Computed values

Within MACE-MPA-0 (machine-learned potential), AlCr4InMn6 (P4/mmm) (1/1 SL) is found to have a formation enthalpy of -0.03 eV atom⁻¹.
Within r2SCAN meta-GGA, Co4Fe2SiZn (P4/nmm) (2/2 SL) is found to have a Poisson's ratio from the Hill-averaged bulk and shear moduli of 0.280, a speed of sound (longitudinal, polycrystalline) of 6.523 km s⁻¹, a polycrystalline shear wave velocity of 3.608 km s⁻¹ and an elastic Debye temperature θ_D of 537.1 K.
TiGeO4 (P21) (4 + 4 superlattice) was studied in SG4 (remark: doubtful), where its directional harmonic mean hole mass ⟨1/m_h*⟩⁻¹ equals 3.391 m₀.
Within MACE-MPA-0 (machine-learned potential), ordered Mo0.5W0.5Ni3 (P4/mmm) (1/1 SL) is found to have a formation enthalpy of 0.03 eV atom⁻¹.
Within DFT (PBEsol), ErIrGe3 (I4mm) is found to have a near-Fermi-level density of states (DOS, window half-width ≈ 0.4 eV) of 1.364 states/eV per atom, a spin polarization ratio near the Fermi energy of -79.19 % and a maximum local spin moment of 2.418 μ_B.
Within PET-MAD-S 1.6 (machine-learned potential), AgAu4Nb (P4/mmm) is found to have a single-crystal elastic constant C44 of 39.30 GPa, a Poisson's ratio from the Hill-averaged bulk and shear moduli of 0.376, a speed of sound (longitudinal, polycrystalline) of 3.353 km s⁻¹, a polycrystalline shear wave velocity of 1.495 km s⁻¹ and an elastic Debye temperature θ_D of 192.5 K.
Within WC, Nb2Co4AlGa (P4/mmm) (1 + 1 superlattice) is found to have an average volume per atom of 12.9 A^3/atom.
Within r2SCAN meta-GGA, CsPdSe2Tl (Imm2) is found to have a formation enthalpy of -0.74 eV atom⁻¹.
A 2D form of SSb2Se2 was studied in r2SCAN+D4, where its formation enthalpy equals -0.25 eV atom⁻¹.
Mn3RhTi2Zr2 (P4/mmm) (4/4 SL) was studied in PBEsol+DMFT, where its calculated electronic band gap equals 0.00 eV.
BHfZr (P2/m) (1/1 SL) was studied in r2SCAN meta-GGA (remark: doubtful: the result may have an error that comes from the set-up or the analysis), where its mean bond length at the Zr site for 6-fold coordination equals 2.836 Å and its mean bond length at the Hf site for 6-fold coordination equals 2.815 Å.
SnGeSi6 (P2221) (2 + 2 superlattice) was studied in HSE06 hybrid DFT, where its calculated electronic band gap equals 0.99 eV.
Pd2Pt2V (P4/m) (1/1 SL) was studied in r2SCAN meta-GGA, where its average volume per atom equals 14.6 A^3/atom.
HoCsSe2 (R-3m) was studied in r2SCAN meta-GGA, where its average volume per atom equals 32.5 A^3/atom.
CoCr3Ta2 (R-3m) was studied in r2SCAN meta-GGA (remark: doubtful: it includes the strain energy of another functional's geometry), where its formation enthalpy equals 0.04 eV atom⁻¹.
Within PBEsol+DMFT, Co2FeNi2Pt (Amm2) (1/1 SL) is found to have a calculated electronic band gap of 0.00 eV.
STi3 (Cmcm) was studied in MS-B86bl, where its near-Fermi-level density of states (DOS, window half-width ≈ 0.4 eV) equals 0.760 states/eV per atom.
PdTi3 (Pm-3n) was studied in r2SCAN+rVV10 (remark: doubtful: it includes the strain energy of another functional's geometry), where its formation enthalpy equals -0.35 eV atom⁻¹.
Ir5Ta3Ti3W (Cmm2) (1/1 SL) was studied in r2SCAN meta-GGA, where its formation enthalpy equals -0.65 eV atom⁻¹.
Within optB88-vdW, NbTi (Pmmn) (remark: doubtful: it includes the strain energy of another functional's geometry) is found to have a formation enthalpy of 0.03 eV atom⁻¹.
Within TM, Ag2AsBaSb (I4mm) (3/3 SL) (remark: doubtful: it includes the strain energy of another functional's geometry) is found to have a formation enthalpy of -0.49 eV atom⁻¹.
Within MACE-MPA-0 (machine-learned potential), Ca2GePd4Si2Sn (P4mm) (1/1 SL) is found to have a bulk modulus of 83 GPa.
MoAs2 (C2/m) was studied in r2SCAN meta-GGA, where its formation enthalpy equals -0.28 eV atom⁻¹.
Within r2SCAN meta-GGA, SrNiRuSiGe (Imm2) (1 + 1 superlattice) is found to have a near-Fermi-level density of states (DOS, window half-width ≈ 0.4 eV) of 0.390 states/eV per atom.